First-principles data

compound  symmetry  case  theory  remark  result
tetragonal SnCs2Cl4Br2  I4/mmm, #139  (100)-oriented surface, 3.8 Å thick film  HSE06  -  calculated band gap 3.92 eV
Bi2NiF8  -  lead on the bismuth site (Pb(Bi)) in a sheet, 1 of 6 replaced  r2SCAN  not the ground state  ionization potential (IP) 7.89 eV
tetragonal Ga3AlCu8Nb4  I4/mmm, #139  -  BEEF-vdW  -  mean density of states in a window of roughly ±0.4 eV centred on E_F 0.536 states/eV per atom; mixing energy relative to NbCu2Al and NbCu2Ga in the P4/mmm structure 0.574 meV per atom
cubic AlCoNbLi  F-43m, #216  -  HSE06  -  longitudinal sound velocity v_l (polycrystalline) 7.083 km/s; isotropic aggregate V_S 4.188 km/s; Debye temperature from elastic constants 591.3 K
orthorhombic InCdAu8Sb6  Immm, #71  -  r2SCAN  -  average volume per atom 22.9 Å3/atom
monoclinic Ag2Te2Se  C2/m, #12  (100)-oriented surface, 10.4 Å thick film  PET-OMat-S (machine-learned potential)  -  surface energy σ 0.29 J/m^2
Pd3Au2Cu3  Pmmm  Pt substituting for Pd (site 2 of 3), 1 in 12  r2SCAN  -  ΔE_sub 0.07 eV
tetragonal Ag2RuSc3  P4/mmm, #123  (110)-oriented surface, 9.2 Å thick film  r2SCAN  -  mean density of states in a window of roughly ±0.2 eV centred on E_F 0.819 states/eV per atom
trigonal Ni2HfAs2  P-3m1, #164  (11-20)-oriented surface, 7.9 Å thick film  HISS  -  vacuum work function 4.78 eV
tetragonal CuCeOS  P4/nmm, #129  -  vdW-DF2  -  largest on-site spin moment 0.907 μB
monoclinic AlGaS2Se  Cm, #8  lead on the aluminum site (Pb(Al)), 1 of 6 replaced  MACE-MPA-0 (machine-learned potential)  -  ΔE_sub 2.33 eV
rhombohedral La2AsTe  R-3m, #166  -  PBEsol  -  formation energy -1.63 eV atom⁻¹
trigonal InCo8Zr3  P3m1, #156  -  PBEsol  -  lattice constant a 4.808 Å; c-axis lattice parameter 7.890 Å
tetragonal Ni4Co4Mn  I4/mmm, #139  (100)-oriented surface, 7.4 Å thick film  HSE06  -  calculated band gap 0.00 eV
tetragonal ZnAgAuPt  P4mm, #99  (110)-oriented surface, 6.1 Å thick film  HSE06  -  vacuum work function 4.76 eV
rhombohedral Mo4Ta3  R-3m, #166  (0001)-oriented surface, 13.0 Å thick film  SCAN+rVV10  -  mean density of states in a window of roughly ±0.2 eV centred on E_F 0.696 states/eV per atom
rhombohedral PtU  R-3m, #166  (11-20)-oriented surface, 5.7 Å thick film  r2SCAN  doubtful  vacuum work function 2.76 eV
monoclinic Hg3BeS4  Cm, #8  neutral hydrogen interstitial (H(i)), 32-atom supercell, referenced to the pure elements  r²SCAN+D3(BJ)-ATM  -  E_f 1.01 eV
hexagonal Zn6Hf2Y  P6/mmm, #191  neutral yttrium on the zinc site (Y(Zn)), simulation box of 27 atoms  LDA  -  mean density of states in a window of roughly ±0.4 eV centred on E_F 0.570 states/eV per atom
orthorhombic V4Ca5SrO14  Amm2, #38  -  r2SCAN  -  mean density of states in a window of roughly ±0.4 eV centred on E_F 0.295 states/eV per atom
tetragonal SnPd2Ti  I4/mmm, #139  (100)-oriented surface, 4.3 Å thick film  PET-OMat-S (machine-learned potential)  -  surface energy σ 1.17 J/m^2
A15 AuTa3  -  lead on the tantalum site (Pb(Ta)), 1 of 24 replaced  PET-OMAD-S (machine-learned potential)  -  ΔE_sub 1.53 eV
Ir3Co2  R-3m  (10-11) surface, 6.9 Å film  PBEsol+DMFT  -  largest paramagnetic-state d-shell local moment at long times 1.214 μB; max. d-shell μ_inst 1.774 μB; quasiparticle mass renormalisation 2.070
monoclinic Ag3AuZn  Cm, #8  -  PBEsol  doubtful: the cell and its end members may not have kept one structure  mixing energy relative to Au2Ag3 and Zn2Ag3 in the C2/m structure -19.64 meV per atom
orthorhombic Hg2SeTe  Pmn2_1, #31  (100)-oriented surface, 9.0 Å thick film  LAK  -  E_vac − E_CBM 4.33 eV
tetragonal Sn2Ag2Ba  I4/mmm, #139  -  PBEsol+D3(BJ)  -  calculated band gap 0.00 eV
monoclinic ZrHfCa2Sb4  P2/m, #10  neutral hafnium on the zirconium site (Hf(Zr)), simulation box of 32 atoms  WC  -  mean density of states in a window of roughly ±0.4 eV centred on E_F 0.268 states/eV per atom
hexagonal InNiNb4C2  P-6m2, #187  (11-20)-oriented surface, 4.7 Å thick film  r²SCAN+rVV10  doubtful  mean density of states in a window of roughly ±0.2 eV centred on E_F 0.512 states/eV per atom
orthorhombic Hg3BeTe4  Amm2, #38  silver on the mercury site (Ag(Hg)) (site 2 of 2), 1 of 12 replaced  LDA  -  calculated energy gap between occupied and unoccupied states 0.000 eV
A15 IrNb3  -  manganese on the niobium site (Mn(Nb)), 1 of 24 replaced  PET-OMat-S (machine-learned potential)  -  ΔE_sub 0.77 eV
NbRu3Ge2  P4/mmm  -  r2SCAN  -  lattice constant a 3.005 Å; c-axis lattice parameter 9.491 Å
tetragonal Cd5Se3Te2  I-4m2, #119  -  HSE06  -  lattice constant a 4.471 Å; c-axis lattice parameter 31.45 Å; mass density 5.569 g/cc; ⟨d_NN⟩ 2.708 Å; shortest interatomic distance d_min 2.678 Å